Simulation summary

With r2SCAN meta-GGA, we obtain for the (111) surface of PtGeF6 in Fm-3m (remark: perhaps lowered by a distortion) a surface energy of 0.25 J/m².

With r2SCAN+rVV10, we obtain for the (001) surface of Zn2BeIn4Te9 in C2 a surface energy of 0.52 J/m².

With r2SCAN meta-GGA, we obtain for the (131) surface of CsSrI3 in Cmcm a surface energy of 0.19 J/m².

Calculations on the (001) surface of WP (tungsten phosphide) in No. 109 with r2SCAN meta-GGA yield a surface energy of 1.92 J/m².

With r2SCAN meta-GGA, we obtain for a (210)-oriented orthorhombic SRO surface a surface energy of 1.46 J/m².

Calculations on the (151) surface of MnFeB in Cmcm with r2SCAN meta-GGA yield a surface energy of 2.57 J/m².

With r2SCAN meta-GGA, we obtain for a (210)-oriented CuScCr<sub>4</sub>S<sub>8</sub> surface in No. 216 (remark: may be polar) a surface energy of 0.81 J/m².

With r2SCAN meta-GGA, we obtain for the (0001) surface of Ir9Te2 in P-31m a surface energy of 0.01 J/m².

Calculations on a (103)-oriented LaRh<sub>2</sub>Ga<sub>2</sub> surface in No. 129 with r2SCAN meta-GGA yield a surface energy of 1.33 J/m².

With r2SCAN meta-GGA, we obtain for a (01-16)-oriented Fe<sub>6</sub>CoRhPt surface in No. 164 a surface energy of 2.29 J/m².

With r2SCAN meta-GGA, we obtain for a (010)-oriented Ti<sub>4</sub>GaB<sub>6</sub> surface in No. 47 a surface energy of 1.78 J/m².

Calculations on a (103)-oriented Ag<sub>2</sub>Th<sub>2</sub>N<sub>2</sub>TeSe surface in No. 99 with r2SCAN meta-GGA (remark: may be polar) yield a surface energy of 0.85 J/m².

With r2SCAN meta-GGA, we obtain for the (111) surface of antiperovskite MgCo3C in Pm-3m a surface energy of 2.18 J/m².

Calculations on a (10-11)-oriented Zn<sub>11</sub>Sn<sub>3</sub>Ge<sub>4</sub>Sb<sub>2</sub>Te<sub>10</sub> surface in No. 156 with r2SCAN+rVV10 yield a surface energy of 0.78 J/m².

With r2SCAN meta-GGA, we obtain for a (112)-oriented NbTcO<sub>4</sub> surface in No. 109 a surface energy of 1.54 J/m².

Calculations on a (10-10)-oriented Co<sub>2</sub>Pd surface in No. 164 with r2SCAN meta-GGA yield a surface energy of 1.83 J/m².

With r2SCAN meta-GGA, we obtain for a (02-21)-oriented PdGaAl surface in No. 166 a surface energy of 1.12 J/m².

With r2SCAN meta-GGA, we obtain for the (0001) surface of Tl6IrO12 in R-3 a surface energy of 0.53 J/m².

Calculations on the (10-10) surface of B<sub>4</sub>C (boron carbide) in No. 166 with r2SCAN meta-GGA (remark: perhaps lowered by a distortion) yield a surface energy of 0.08 J/m².

With r2SCAN meta-GGA, we obtain for a (101)-oriented TiFe<sub>4</sub>Si<sub>3</sub> surface in No. 123 (NSP calculation) (remark: may be polar) a surface energy of 3.03 J/m².

Calculations on the (010) surface of GaSe (gallium selenide) in No. 31 with r2SCAN+rVV10 yield a surface energy of 0.48 J/m².

With r2SCAN meta-GGA, we obtain for the (021) surface of Y3Rh2Sb3 in Cmcm a surface energy of 0.96 J/m².

With r2SCAN meta-GGA, we obtain for the (011) surface of MgHfTa2N4 in Pmma a surface energy of 2.43 J/m².

With r2SCAN meta-GGA, we obtain for the (10-17) surface of BaCO<sub>3</sub> (barium carbonate) in No. 167 (remark: perhaps lowered by a distortion) a surface energy of 0.34 J/m².

With r2SCAN meta-GGA, we obtain for the (101) surface of TiMnSi in Pnma a surface energy of 2.22 J/m².

With r2SCAN meta-GGA, we obtain for a (100)-oriented B20 AuBe surface a surface energy of 1.15 J/m².

Calculations on a (110)-oriented (H<sub>3</sub>O)LiSO<sub>4</sub> surface in No. 33 with r2SCAN meta-GGA yield a surface energy of 0.18 J/m².

Calculations on the (311) surface of LiI (lithium iodide) in No. 225 with r2SCAN meta-GGA yield a surface energy of 0.17 J/m².

With r2SCAN+rVV10, we obtain for the (11-26) surface of CuPt-ordered Ga2SbAs in R3m a surface energy of 0.77 J/m².

Calculations on a (321)-oriented RbRa<sub>4</sub>B<sub>3</sub>N<sub>6</sub> surface in No. 229 with r2SCAN meta-GGA (remark: perhaps lowered by a distortion) yield a surface energy of 0.72 J/m².

Calculations on the (110) surface of B<sub>2</sub>O<sub>3</sub> (boron oxide) in No. 44 with r2SCAN meta-GGA yield a surface energy of 0.56 J/m². As measured, B2O3 (phase not stated) has a mean surface energy of 0.096 J/m² (solid).

Calculations on the (110) surface of SrCa2LaMnFeNb2O12 in Cc with r2SCAN meta-GGA (remark: may be polar) yield a surface energy of 1.11 J/m².